Crystal; Symmetry; Theory; net magnetization [μB/atom]
Mn₆Fe₇; No. 166; r2SCAN; 0.00